tetragonal (P42/nmc) HfO2 doped with 12.5 cation% Si clustered on neighboring cation sites, Hf28Si4O64 supercell, zero stress
functional: DFT (LDA)
remark: the same calculation in r2SCAN+rVV10 missed its lab check; the monoclinic phase is strongly distorted; the tetragonal cell is distorted, and is tetragonal only on average
energy relative to the m-phase: -1.8 meV per formula unit

antipolar orthorhombic (Pbca) ZrO2 with Si on 12.5% of the cation sites, with the dopants clustered on neighbouring sites, Zr28Si4O64 supercell, zero stress
functional: DFT (LDA)
remark: not checked against measurements; the monoclinic phase is strongly distorted
energy relative to the m-phase: 68.2 meV per formula unit

antipolar orthorhombic (Pbca) ZrO2 doped with 37.5 cat.% Ti, zero external stress, random alloy modelled by one Zr20Ti12O64 SQS
functional: DFT (LDA)
remark: not checked against measurements
energy relative to the m-phase: 61.8 meV per formula unit

t-phase (P42/nmc) Hf0.5Zr0.5O2 with P dopants on 12.5% and compensating vacancies on 3.12% of the cation sublattice, zero external stress, random alloy modelled by one Zr14Hf13P4O64 SQS
functional: r2SCAN+rVV10
remark: this method missed its lab check; the tetragonal cell is distorted, and is tetragonal only on average
energy relative to the m-phase: -69.1 meV per formula unit

tetragonal (P42/nmc) ZrO2 with Ge on 18.8% of the cation sites, stress-free, one quasi-random Zr26Ge6O64 cell
functional: HSE06 on r2SCAN+rVV10 geometries
remark: the same calculation in r2SCAN+rVV10 missed its lab check; the monoclinic phase is strongly distorted
energy relative to the m-phase: 5.6 meV per formula unit

ZrO2, tetragonal, S.G. P42/nmc, 12.5% of cation sites occupied by Si, zero external stress, random alloy modelled by one Zr28Si4O64 SQS
functional: r2SCAN+rVV10
remark: this method missed its lab check; the monoclinic phase is strongly distorted; a more distorted form of the stress-free monoclinic phase is lower; the tetragonal cell is distorted, and is tetragonal only on average
energy relative to the m-phase: -73.7 meV per formula unit

tetragonal P42/nmc ZrO2 with Li substituting 6.25% of the cation sites and charge-compensating vacancies on 4.69% of the O sites, zero external stress, random alloy modelled by one Zr30Li2O61 SQS
functional: DFT (LDA)
remark: the same calculation in r2SCAN+rVV10 missed its lab check; the tetragonal cell has distorted in this method
energy relative to the m-phase: -23.6 meV per formula unit

tetragonal (P42/nmc) ZrO2 with Sn on 37.5% of the cation sites, stress-free, one quasi-random Zr20Sn12O64 cell
functional: DFT (LDA)
remark: the same calculation in r2SCAN+rVV10 missed its lab check; the monoclinic phase is strongly distorted
energy relative to the m-phase: 26.4 meV per formula unit

t-phase (P42/nmc) ZrO2 containing 12.5 at.% La on a cation basis and compensating V_O on 3.12% of the O sites, with La successively filling adjacent cation planes parallel to (001) of the polar phase, Zr28La4O62 supercell, zero stress
functional: DFT-r2SCAN
remark: the same calculation in r2SCAN+rVV10 missed its lab check; the tetragonal cell is distorted, and is tetragonal only on average
energy relative to the m-phase: -33.3 meV per formula unit

antipolar orthorhombic (Pbca) HfO2 doped with 18.8 cat.% Ge, zero external stress, random alloy modelled by one Hf26Ge6O64 SQS
functional: r2SCAN+rVV10
remark: not checked against measurements; the monoclinic phase is strongly distorted
energy relative to the m-phase: 106.9 meV per formula unit

ZrO2, tetragonal, S.G. P42/nmc, 25% of cation sites occupied by Ge, zero external stress, random alloy modelled by one Zr24Ge8O64 SQS
functional: r2SCAN+rVV10
remark: this method missed its lab check; the monoclinic phase is strongly distorted; the tetragonal cell is distorted, and is tetragonal only on average
energy relative to the m-phase: -13.1 meV per formula unit

antipolar orthorhombic (Pbca) Hf0.5Zr0.5O2 with Ge on 25% of the cation sites, stress-free, one quasi-random Hf12Zr12Ge8O64 cell
functional: DFT-r2SCAN
remark: not checked against measurements; the monoclinic phase is strongly distorted
energy relative to the m-phase: 141.8 meV per formula unit

Hf0.5Zr0.5O2, tetragonal, S.G. P42/nmc, 37.5% of cation sites occupied by Sn, zero external stress, random alloy modelled by one Sn12Hf10Zr10O64 SQS
functional: DFT (LDA)
remark: the same calculation in r2SCAN+rVV10 missed its lab check; the monoclinic phase is strongly distorted
energy relative to the m-phase: 40.1 meV per formula unit

antipolar orthorhombic (Pbca) HfO2 doped with 18.8 cat.% Si, zero external stress, random alloy modelled by one Hf26Si6O64 SQS
functional: DFT-PBEsol
remark: not checked against measurements; the monoclinic phase is strongly distorted
energy relative to the m-phase: 103.9 meV per formula unit

tetragonal (P42/nmc) HfO2 with Si on 12.5% of the cation sites, stress-free, one quasi-random Hf28Si4O64 cell
functional: r2SCAN+rVV10
remark: this method missed its lab check; the monoclinic phase is strongly distorted; the tetragonal cell is distorted, and is tetragonal only on average
energy relative to the m-phase: 15.5 meV per formula unit

tetragonal P42/nmc ZrO2 with Nd substituting 18.8% of the cation sites and charge-compensating vacancies on 4.69% of the O sites, zero external stress, random alloy modelled by one Zr26Nd6O61 SQS
functional: DFT-PBEsol
remark: the same calculation in r2SCAN+rVV10 missed its lab check; the tetragonal cell is distorted, and is tetragonal only on average; nearer to cubic than to tetragonal
energy relative to the m-phase: -78.4 meV per formula unit

antipolar orthorhombic (Pbca) HfO2 doped with 12.5 cat.% C, zero external stress, random alloy modelled by one Hf28C4O64 SQS
functional: DFT (LDA)
remark: not checked against measurements
energy relative to the m-phase: 70.6 meV per formula unit

HfO2, tetragonal, S.G. P42/nmc, 37.5% of cation sites occupied by Sn, zero external stress, random alloy modelled by one Hf20Sn12O64 SQS
functional: r2SCAN+rVV10
remark: this method missed its lab check; the monoclinic phase is strongly distorted; the tetragonal cell is distorted, and is tetragonal only on average
energy relative to the m-phase: 69.3 meV per formula unit

antipolar orthorhombic Pbca Hf0.5Zr0.5O2 with cation fractions of 9.38% aluminum and 9.38% phosphorus, zero external stress, random alloy modelled by one Hf13Zr13Al3P3O64 SQS
functional: r2SCAN+rVV10
remark: not checked against measurements
energy relative to the m-phase: 146.5 meV per formula unit

antipolar orthorhombic (Pbca) ZrO2 with C on 12.5% of the cation sites, stress-free, one quasi-random Zr28C4O64 cell
functional: DFT-PBEsol
remark: not checked against measurements
energy relative to the m-phase: 68.5 meV per formula unit

t-phase ZrO2 (space group P42/nmc) with 12.5 cation% Ga and 12.5 cation% Nb, zero external stress, random alloy modelled by one Zr24Ga4Nb4O64 SQS
functional: DFT (LDA)
remark: the same calculation in r2SCAN+rVV10 missed its lab check; the tetragonal cell is distorted, and is tetragonal only on average
energy relative to the m-phase: 15.0 meV per formula unit

tetragonal P42/nmc ZrO2 with La substituting 18.8% of the cation sites and charge-compensating vacancies on 4.69% of the O sites, zero external stress, random alloy modelled by one Zr26La6O61 SQS
functional: DFT-r2SCAN
remark: the same calculation in r2SCAN+rVV10 missed its lab check; the tetragonal cell is distorted, and is tetragonal only on average; nearer to cubic than to tetragonal
energy relative to the m-phase: -87.4 meV per formula unit

nonpolar orthorhombic Pbcn polymorph of HfO2 at an Ge cation fraction of 25%, zero external stress, random alloy modelled by one Hf24Ge8O64 SQS
functional: DFT-PBEsol
remark: not checked against measurements; the monoclinic phase is strongly distorted
energy relative to the m-phase: 23.2 meV per formula unit